{"formula": "GaNiTa", "sg": "Cmcm", "xc": "DFT-LDA", "density of states within about 0.2 eV of the Fermi level [states/eV per atom]": 0.440}